Calculations on the breaking of the Si-O bond of Si(OH)₂-O by HF under aqueous conditions in strained SiO₂ modeled as the cyclic cluster Si(OH)₂O(SiH₂O)₂ (1 M etchant, 3 more waters treated explicitly, associative channel) with ωB97M-V/SMD//B3LYP-D4 (remark: this method missed its lab check) yield an electronic complexation energy (reactant complex minus separated reactants) of -33.4 kJ/mol, an electronic energy of the first saddle point (Si–F bond making with 2 H transfers) relative to the separated-reactant asymptote of -10.5 kJ/mol, a relative electronic energy of the adduct intermediate (separated reactants set to zero) of -24.7 kJ/mol, an electronic energy of the second transition state (Si–O bond breaking with hydrogen transfer) with respect to the isolated reactants of -11.7 kJ/mol and a product complex (PC) electronic energy relative to infinitely separated reactants of -63.3 kJ/mol. With ωB97M-V/SMD//B3LYP-D4, we obtain for the hydrolytic scission of the Si–Si bond of the silicon model cluster SiH₂(SiH₃)-SiH₃ in water with F⁻ assistance (direct mechanism with no adduct intermediate, 3 additional explicit waters, etchant concentration 1 mol/L) (remark: this method missed its lab check) an electronic complexation energy (reactant complex minus separated reactants) of -22.5 kJ/mol, an electronic energy of the reaction intermediate (bond broken, new group bound to the centre) relative to the isolated reactants of 47.0 kJ/mol, a second-step (H transfer) transition-state electronic energy relative to the reactants at infinite separation of 62.7 kJ/mol and a product complex (PC) electronic energy relative to infinitely separated reactants of -91.5 kJ/mol. With ωB97M-V/SMD//B3LYP-D4, we obtain for the aqueous oxidation of the Si-Ge bond of Si(OSiH3)(GeH3)2-GeH3 (a cluster model of SiGe under its native oxide) by peracetic acid (3 further explicit waters, etchant at 1 mol/L, one-step oxidation) (remark: this method missed its lab check) an electronic complexation energy (reactant complex minus separated reactants) of -39.5 kJ/mol, an electronic energy of the transition state relative to the separated reactants (Si-O forms, Ge-O forms, Si-Ge breaks, O-O breaks and H transfer) of 37.5 kJ/mol and a product complex (PC) electronic energy relative to infinitely separated reactants of -498.2 kJ/mol. Calculations on In-As bond breaking by HF(aq) in InAs modeled as an In(OH)₂(H₂O)-AsH₂ cluster (3 additional explicit water molecules, 1 M etchant, pathway in which the metal first binds the incoming group) with ωB97M-V/SMD//B3LYP-D4 (remark: this method missed its lab check; includes the metal's uptake of water; the metal may hold too few waters) yield an electronic complexation energy (reactant complex minus separated reactants) of -101.0 kJ/mol, an electronic energy of the first intermediate (bond intact, new non-water ligand on the metal) relative to the separated reactants of -53.5 kJ/mol, a second-step (3 H transfers) transition-state electronic energy relative to the reactants at infinite separation of 16.4 kJ/mol, a ΔE_elec (separated reactants → Int2, bond intact, new metal-bound group other than H2O) of -42.1 kJ/mol, a ΔE(TS3, In–As cleavage) relative to isolated reactants of -22.3 kJ/mol and a product complex (PC) electronic energy relative to infinitely separated reactants of -36.4 kJ/mol. Calculations on the aqueous wet-etch step in which water breaks the Si-F bond of the post-halogen-etch silicon model cluster SiH(SiH₃)₂-F (in neat water with 3 additional explicit waters, associative route) with ωB97M-V/SMD//B3LYP-D4 (remark: this method missed its lab check) yield an electronic complexation energy (reactant complex minus separated reactants) of -30.5 kJ/mol, an electronic energy of the first saddle point (Si–O bond making with 2 H transfers) relative to the separated-reactant asymptote of 18.3 kJ/mol, a relative electronic energy of the adduct intermediate (separated reactants set to zero) of 19.3 kJ/mol, an electronic energy at the second saddle point (breaking Si···F bond, 2 transfers of H) with the separated reactants taken as zero of 20.3 kJ/mol and a product complex (PC) electronic energy relative to infinitely separated reactants of -12.9 kJ/mol. Calculations on the aqueous cleavage of the Si-Si bond of Si(SiH3)(SnH3)(OH)-SiH3 (a cluster model of SiGeSn) by HF (3 further explicit waters, etchant at 1 mol/L, associative path) with ωB97M-V/SMD//B3LYP-D4 (remark: this method missed its lab check) yield an electronic complexation energy (reactant complex minus separated reactants) of -34.2 kJ/mol, an electronic energy of the first saddle point (Si–F bond making with 2 H transfers) relative to the separated-reactant asymptote of 0.1 kJ/mol, a relative electronic energy of the adduct intermediate (separated reactants set to zero) of -16.4 kJ/mol and a product complex (PC) electronic energy relative to infinitely separated reactants of -132.4 kJ/mol. Calculations on hydrolytic Ge–Si cleavage facilitated by aqueous ethylenediamine in a GeH₂(SiH₃)-SiH₃ cluster representing SiGe (direct mechanism with no adduct intermediate, 3 additional explicit waters, etchant concentration 1 mol/L) with ωB97M-V/SMD//B3LYP-D4 (remark: this method missed its lab check) yield an electronic complexation energy (reactant complex minus separated reactants) of -28.6 kJ/mol, an electronic energy of the reaction intermediate (bond broken, new group bound to the centre) relative to the isolated reactants of 79.5 kJ/mol, a second-step (H transfer) transition-state electronic energy relative to the reactants at infinite separation of 101.5 kJ/mol and a product complex (PC) electronic energy relative to infinitely separated reactants of -12.3 kJ/mol. Calculations on the aqueous oxidation of the Si-Si bond of Si(AsH2)(SiH3)(OH)-SiH3 (a cluster model of silicon with arsenic) by H2O2 (3 extra explicit H2O, [etchant] = 1 M, multistep oxidation pathway) with ωB97M-V/SMD//B3LYP-D4 (remark: this method missed its lab check) yield an electronic complexation energy (reactant complex minus separated reactants) of -37.6 kJ/mol, an electronic energy of TS1 (Si–O bond formation and H transfer) relative to the separated reactants of 18.4 kJ/mol, a relative electronic energy of the adduct intermediate (separated reactants set to zero) of 15.3 kJ/mol, an electronic energy of the second transition state relative to the separated reactants (Si-O forms, Si-Si breaks, O-O breaks and H transfer) of 50.0 kJ/mol and a product complex (PC) electronic energy relative to infinitely separated reactants of -569.2 kJ/mol.